DFT results

r2SCAN+SOC run on AlGeSe in R-3m, #166, free carriers (electrons) (remark: The undoped crystal's own electrons and holes change the coefficient by 10 μV/K or more up to 10¹⁸ per cm³ at 900 K, and the second set's often at heavier doping and lower temperature too. Those values hang on the gap, and on giving electrons and holes the same relaxation time. r2SCAN usually makes a gap too narrow. HSE06 gives these bands a gap of 1.27 eV) finished: Seebeck coefficient at 900 K and a carrier concentration of 1e+18 cm⁻³ = -623 μV/K, Seebeck coefficient at 900 K and a carrier concentration of 1e+19 cm⁻³ = -494 μV/K, Seebeck coefficient at 900 K and a carrier concentration of 1e+20 cm⁻³ = -300 μV/K, Seebeck coefficient at 900 K and a carrier concentration of 1e+21 cm⁻³ = -128 μV/K
HSE06+SOC run on K2NiAs2 in Cmcm, #63, free carriers (electrons) finished: Seebeck coefficient at 900 K and a carrier concentration of 1e+18 cm⁻³ = -648 μV/K, Seebeck coefficient at 900 K and a carrier concentration of 1e+19 cm⁻³ = -452 μV/K, Seebeck coefficient at 900 K and a carrier concentration of 1e+20 cm⁻³ = -261 μV/K, Seebeck coefficient at 900 K and a carrier concentration of 1e+21 cm⁻³ = -115 μV/K
r2SCAN+SOC run on MgNi2H3 in Cmce, #64, valence-band holes (remark: The undoped crystal's own electrons and holes change the coefficient by 10 μV/K or more up to 10²⁰ per cm³ at 300 K, up to 10²¹ at 600 K and up to 10²¹ at 900 K, and the second set's often at heavier doping and lower temperature too. Those values hang on the overlap, and on giving electrons and holes the same relaxation time. r2SCAN can close a real gap) finished: Seebeck coefficient at 900 K and a carrier concentration of 1e+18 cm⁻³ = 2 μV/K, Seebeck coefficient at 900 K and a carrier concentration of 1e+19 cm⁻³ = 2 μV/K, Seebeck coefficient at 900 K and a carrier concentration of 1e+20 cm⁻³ = 2 μV/K, Seebeck coefficient at 900 K and a carrier concentration of 1e+21 cm⁻³ = 0 μV/K
HSE06+SOC run on Rb2Zn3S4 in Ibam, electrons finished: Seebeck coefficient at 900 K and a carrier concentration of 1e+18 cm⁻³ = -468 μV/K, Seebeck coefficient at 900 K and a carrier concentration of 1e+19 cm⁻³ = -274 μV/K, Seebeck coefficient at 900 K and a carrier concentration of 1e+20 cm⁻³ = -112 μV/K
r2SCAN+U+SOC run on InTiF5 in Immm, holes finished: Seebeck coefficient at 900 K and a carrier concentration of 1e+18 cm⁻³ = 715 μV/K, Seebeck coefficient at 900 K and a carrier concentration of 1e+19 cm⁻³ = 517 μV/K, Seebeck coefficient at 900 K and a carrier concentration of 1e+20 cm⁻³ = 320 μV/K, Seebeck coefficient at 900 K and a carrier concentration of 1e+21 cm⁻³ = 133 μV/K
r2SCAN+SOC run on Al6Ge5 in R-3c, #167, free carriers (electrons) (remark: The undoped crystal's own electrons and holes change the coefficient by 10 μV/K or more up to 10¹⁸ per cm³ at 600 K and up to 10¹⁹ at 900 K, and the second set's often at heavier doping and lower temperature too. Those values hang on the gap, and on giving electrons and holes the same relaxation time. r2SCAN usually makes a gap too narrow. HSE06 gives these bands a gap of 0.78 eV) finished: Seebeck coefficient at 900 K and a carrier concentration of 1e+18 cm⁻³ = -189 μV/K, Seebeck coefficient at 900 K and a carrier concentration of 1e+19 cm⁻³ = -434 μV/K, Seebeck coefficient at 900 K and a carrier concentration of 1e+20 cm⁻³ = -316 μV/K, Seebeck coefficient at 900 K and a carrier concentration of 1e+21 cm⁻³ = -137 μV/K
r2SCAN+SOC run on Ba4Mg(CN2)4F2 in P2_1/c, #14, valence-band holes finished: Seebeck coefficient at 900 K and a carrier concentration of 1e+18 cm⁻³ = 742 μV/K, Seebeck coefficient at 900 K and a carrier concentration of 1e+19 cm⁻³ = 544 μV/K, Seebeck coefficient at 900 K and a carrier concentration of 1e+20 cm⁻³ = 346 μV/K, Seebeck coefficient at 900 K and a carrier concentration of 1e+21 cm⁻³ = 151 μV/K
HSE06+SOC run on Rb2P2S6 in Immm, #71, valence-band holes finished: Seebeck coefficient at 900 K and a carrier concentration of 1e+18 cm⁻³ = 732 μV/K, Seebeck coefficient at 900 K and a carrier concentration of 1e+19 cm⁻³ = 534 μV/K, Seebeck coefficient at 900 K and a carrier concentration of 1e+20 cm⁻³ = 336 μV/K, Seebeck coefficient at 900 K and a carrier concentration of 1e+21 cm⁻³ = 147 μV/K